First-principles data

* Cu₇Au₃ in #2, neutral antisite Cu on the Au sublattice (Cu_Au) (next to 2 Au and 10 Cu), 30 atoms per supercell: DFT-HSE06 electronic DOS in a window of about ±0.4 eV centered on the Fermi energy 0.224 states/eV per atom
* Pt₂ZrSe₄Te₂ in #156: r2SCAN+D3(BJ)+SOC electronic DOS in a window of about ±0.4 eV centered on the Fermi energy 0.223 states/eV per atom
* Ca₂SiTe₄ in #65: PBEsol+D3(BJ) electronic DOS in a window of about ±0.4 eV centered on the Fermi energy 0.313 states/eV per atom
* PtFe₄Hf in #216, neutral antisite Pt on the Fe sublattice (Pt_Fe), 24 atoms per supercell: DFT-r2SCAN electronic DOS in a window of about ±0.4 eV centered on the Fermi energy 0.650 states/eV per atom, spin polarisation of the electronic states near the Fermi level -48.94 %, net spin magnetic moment per cell 36.66 μ_B, maximum site-projected spin moment 2.695 μ_B
* GaMg₅Pt₄ in #12: SG4 electronic DOS in a window of about ±0.4 eV centered on the Fermi energy 0.413 states/eV per atom
* HfZr2Pd4As4 in P1, neutral Pd vacancy (site 1 of 4), 33-atom cell: DFT-PBEsol electronic DOS in a window of about ±0.4 eV centered on the Fermi energy 0.278 states/eV per atom
* Al₄AuRu₃ in #47: rVV10 electronic DOS in a window of about ±0.4 eV centered on the Fermi energy 0.280 states/eV per atom
* V6MnRu in Amm2: DFT-PBEsol electronic DOS in a window of about ±0.4 eV centered on the Fermi energy 0.864 states/eV per atom
* Sc₂Te in #139: r2SCAN+SOC electronic DOS in a window of about ±0.4 eV centered on the Fermi energy 0.854 states/eV per atom
* Sr2PdCuAs2 in P-6m2: OFR2 (remark: doubtful) electronic DOS in a window of about ±0.4 eV centered on the Fermi energy 0.276 states/eV per atom
* La₆GeBi₂Te₃ in #12, neutral La self-interstitial (Laᵢ), 36 atoms per supercell: DFT-HSE06 electronic DOS in a window of about ±0.4 eV centered on the Fermi energy 0.372 states/eV per atom
* NiMo₂Ti₃ in #123: DFT-r2SCAN electronic DOS in a window of about ±0.4 eV centered on the Fermi energy 1.050 states/eV per atom
* Ir₂Ti₃Ge₃ in #189: vdW-DF2 (remark: doubtful: the average over energy may be far from the value at the Fermi level itself, and can even change the other way) electronic DOS in a window of about ±0.4 eV centered on the Fermi energy 0.733 states/eV per atom
* AuIn2 in Fm-3m: AM05 electronic DOS in a window of about ±0.4 eV centered on the Fermi energy 0.341 states/eV per atom
* Pd2NiTe4 in C2/m: DFT-r2SCAN electronic DOS in a window of about ±0.4 eV centered on the Fermi energy 0.554 states/eV per atom
* Cd₄Pt in #87: SOGGA electronic DOS in a window of about ±0.4 eV centered on the Fermi energy 0.262 states/eV per atom
* Pt₅W in #155, neutral Pt monovacancy (V_Pt) (next to 10 Pt and 2 W), 24 atoms per supercell: N12-SX electronic DOS in a window of about ±0.4 eV centered on the Fermi energy 0.586 states/eV per atom
* 4Hb-TaSe2 in P63/mmc, Hf substituting for Ta (site 2 of 2), 1 in 12: rev-vdW-DF2 electronic DOS in a window of about ±0.4 eV centered on the Fermi energy 0.576 states/eV per atom
* AlCoTi in #107, neutral Co monovacancy (V_Co), 27 atoms per supercell: r2SCAN+rVV10 electronic DOS in a window of about ±0.4 eV centered on the Fermi energy 0.877 states/eV per atom
* Hf2Zr2C2SO in P2/m: DFT-PBEsol electronic DOS in a window of about ±0.4 eV centered on the Fermi energy 0.283 states/eV per atom, ΔH_mix relative to Zr₄C₂SO (R3̄m) and Hf₄C₂SO (R3̄m) 1.126 meV/atom
* Mo₂NbTiN₄ in #187, neutral antisite Nb on the Mo sublattice (Nb_Mo), 32 atoms per supercell: DFT-PBEsol electronic DOS in a window of about ±0.4 eV centered on the Fermi energy 0.391 states/eV per atom
* La3IrIn3Sn2 in P31m, neutral Ir-on-In antisite, 27-atom cell: DFT-PBEsol electronic DOS in a window of about ±0.4 eV centered on the Fermi energy 0.483 states/eV per atom
* Ta₂Ti₄C₅ in #12: AM05 electronic DOS in a window of about ±0.4 eV centered on the Fermi energy 0.326 states/eV per atom
* Rh2B in Pnma: SG4 electronic DOS in a window of about ±0.4 eV centered on the Fermi energy 0.759 states/eV per atom